First-principles data

We ran HSE06 on C at an interstitial site near the interface between (1-100)-oriented 4H-SiC and its SiO2 overlayer (1.2 Å from interface 2 on the a-SiO2 side, q = +2: 1 C + 3 Si neighbours, q = -2: 4 Si neighbours) (remark: one site in one model; includes a wider rearrangement of the stack; the defect moves or rebonds away from this site; not converged with the cell's size; this method missed its lab check) and found that its transition level above valence band of 4H-SiC (+1/0) is 1.26 eV, its transition level below conduction band of 4H-SiC (+1/0) is 1.88 eV, its transition level above valence band of amorphous SiO2 (+1/0) is 3.76 eV, its transition level below conduction band of amorphous SiO2 (+1/0) is 3.72 eV, its transition level above valence band of 4H-SiC (0/-1) is 1.76 eV and its transition level below conduction band of 4H-SiC (0/-1) is 1.37 eV.

We ran TASK on a vacancy on the Si site near the Al2O3-on-4H-SiC(0001) interface (in 4H-SiC at a depth of 4.0 Å from its C-face (000-1) interface with Al2O3 (no. 2), 4 C in the site's first shell) (remark: one site in one model; a metastable level in HSE06; the defect moves or rebonds away from this site; includes a wider rearrangement of the stack; involves a charge that breaks a bond of the interface's own; a broken-symmetry spin state; the same calculation in HSE06 missed its lab check) and found that its transition level above valence band of 4H-SiC (0/-1) is 1.38 eV.